Compound & Space group & Case & Method & Formation enthalpy [eV] \\
\hline
MgZnSe2 (magnesium zinc selenide) & P3m1 & neutral magnesium vacancy defect (VMg) (site 2 of 3), 36-atom host supercell, chemical potentials taken from the elemental phases & PET-OMat-S (machine-learned potential) & 4.40 \\